Simulation summary

r2SCAN+SOC gives Pd7SeTe8 (space group P3m1) (close pair) a mean density of states in a window of roughly ±0.4 eV centred on EF of 0.534 states/eV per atom.
PBEsol gives a neutral Hf-on-Al antisite in HfCoAl (space group P31m) (27-atom cell) a mean density of states in a window of roughly ±0.4 eV centred on EF of 0.666 states/eV per atom.
PBEsol gives a zinc-on-magnesium substitution in Mg2TaPd9 (space group P4/mmm) (1/8 substitution) a mean density of states in a window of roughly ±0.4 eV centred on EF of 0.706 states/eV per atom.
WC gives a neutral interstitial boron atom in Rh2Ga5 (space group P-1) (28-atom supercell) a mean density of states in a window of roughly ±0.4 eV centred on EF of 0.268 states/eV per atom.
mBEEF gives a neutral In vacancy (site 1 of 3) in In3GaP2Sb2 (space group Pm) (32-atom cell) a mean density of states in a window of roughly ±0.4 eV centred on EF of 0.155 states/eV per atom.
LDA gives a neutral O interstitial in YSc2GaN (space group P4/mmm) (30-atom cell) a mean density of states in a window of roughly ±0.4 eV centred on EF of 0.443 states/eV per atom.
PBEsol gives W substituting for Sc in ScTe (space group P63/mmc) (6.25% W) a mean density of states in a window of roughly ±0.4 eV centred on EF of 0.685 states/eV per atom.
PBEsol predicts that a vanadium-on-tantalum substitution in beta-ditantalum nitride (1/18 substitution) has a mean density of states in a window of roughly ±0.4 eV centred on EF of 0.393 states/eV per atom.
PBEsol predicts that a gold-on-magnesium substitution in MgTi4InC2 (space group P-6m2) (1/4 substitution) has a mean density of states in a window of roughly ±0.4 eV centred on EF of 0.597 states/eV per atom.
PBEsol gives a neutral Ru vacancy (next to 3 Mo, 8 Ru and 1 W) in WMo3Ru12 (space group P-6m2) (48-atom cell) a mean density of states in a window of roughly ±0.4 eV centred on EF of 0.980 states/eV per atom.
r2SCAN+SOC predicts that a hafnium-on-niobium substitution in TiNbGaC (space group P-6m2) (1/8 substitution) has a mean density of states in a window of roughly ±0.4 eV centred on EF of 0.309 states/eV per atom.
LDA (VWN) predicts that Ti4N2AsSb (space group P-6m2) has a mean density of states in a window of roughly ±0.4 eV centred on EF of 0.527 states/eV per atom.
r2SCAN+SOC gives a neutral Ca interstitial in CaLa6Te8 (space group I4/mmm) (30-atom cell) a mean density of states in a window of roughly ±0.4 eV centred on EF of 0.526 states/eV per atom.
r2SCAN+SOC predicts that an indium-on-gallium substitution in LaPdGa (space group P31m) (1/9 substitution) has a mean density of states in a window of roughly ±0.4 eV centred on EF of 0.595 states/eV per atom.
HSE06 predicts that a neutral magnesium-on-nickel antisite defect in MgScNi4 (space group F-43m) (24-atom supercell) has a mean density of states in a window of roughly ±0.4 eV centred on EF of 0.397 states/eV per atom.
r²SCAN gives a sodium-on-zirconium substitution in ZrMnGa5 (space group P4/mmm) (1/4 substitution) a mean density of states in a window of roughly ±0.4 eV centred on EF of 0.389 states/eV per atom, a spin polarisation of the electronic states near the Fermi level of -17.16 %, a total magnetic moment per cell of 9.864 μB and a maximum site-projected spin moment of 2.905 μB.